Task: estimate the rev-vdW-DF2 result for an overlayer of CH₃ species on the ZrSi₂(021) slab terminated by Si atoms (bulk axes c < a < b) (periodic surface cell of 0.92 square nanometres) (remark: the surface itself rearranges).
Answer: Φ(θ = 8.7 nm⁻²) 3.17 eV and mean net charge per adsorbate from Bader analysis, coverage 8.7 per nm² -0.70 e

Task: estimate the r2SCAN + T-matrix and Boltzmann transport result for an interstitial N atom in 4H-SiC (P6₃mc) (4H polytype, neutral, 1 unpaired electron, averaged over directions) (remark: this method missed its lab check; leaves out scattering by the defect's spin or reorientation).
Answer: lattice contribution to the thermal conductivity at 300 K with 1 × 10¹⁷ defects per cm³ 428 W/m-K, kL (300 K, defect conc. 1e18 cm⁻³) 422 W/m-K, kL (300 K, defect conc. 1e19 cm⁻³) 374 W/m-K, lattice heat conductivity for 1 × 10²⁰ defects per cubic centimetre at 300 K 235 W/m-K and phonon thermal conductivity at 300 K and a defect density of 1 × 10²¹ cm⁻³ 111 W/m-K

Q: What does r2SCAN+rVV10 give for polar orthorhombic (Pca21) ZrO2 with Y on 12.5% of the cation sites, Ce on 6.25% of the cation sites and compensating vacancies on 3.12% of the O sites (stress-free, one quasi-random Zr26Y4Ce2O62 cell) (remark: the polar phase is strongly distorted)?
A: The average effective coordination number of Y is 6.7, the average bond length lav of Y is 2.278 Å, the average effective coordination number of Zr is 6.5, the average bond length lav of Zr is 2.144 Å, the average effective coordination number of Ce is 7.5 and the average bond length lav of Ce is 2.319 Å.

Q: What does HSE06 at r2SCAN's lattice give for an interstitial N atom in zincite (ZnO) (charge state +1, Cs symmetry)?
A: The N-O bond distance at the defect site is 1.239 Å.

Task: estimate the HSE06 on r2SCAN geometries result for an O atom (bonded to 3 In and 1 Ga; 3.40 Å from the defect) at interstitial H (charge -1; as H on metal; nearest metals Ga at 1.8 Å, In at 1.8 Å, In at 2.9 Å, Ga at 3.0 Å and Ga at 3.3 Å) in a-InGaO (In:Ga = 2:1) (remark: such values missed their lab check; a learned potential made the glass; usually not the lowest form at this charge).
Answer: C_Q (e²qQ/h) of ¹⁷O 3.27 MHz

Q: What does r2SCAN-D4//ωB97X-D3(BJ) give for the reaction Pt(CH₂CHCH₂)₂(g) + SiH₄(g) → Pt(CH₂CHCH₂)(SiH₃)(g) + CH₃CHCH₂(g) (remark: not checked against measurements; the saddle lies below the separated products; part of the path wasn't followed, so the barrier may be higher)?
A: The enthalpy barrier at 298 K with respect to the free reactants on the singlet potential energy surface is 33.6 kJ mol⁻¹.

Q: What does harmonic transition-state theory on rev-vdW-DF2 give for the dissociation of adsorbed CH₂OH into adsorbed CHOH and H on Rh(211) (remark: this method missed its lab check on barriers)?
A: The log10 kf(200 °C) in s⁻¹ is 11.7, the log10 kf(300 °C) in s⁻¹ is 12.0, the log10 kf(400 °C) in s⁻¹ is 12.2 and the log10 kb (s⁻¹ per site, unit coverages) at 300 °C is 7.3.

Task: estimate the optB88-vdW//rev-vdW-DF2 result for CH₃CN/Mo(110) (remark: the same calculation in rev-vdW-DF2 missed its lab check).
Answer: Ead (negative = bound) -3.10 eV and formation energy referenced to gas-phase CH₄, NH₃ and H₂ 0.19 eV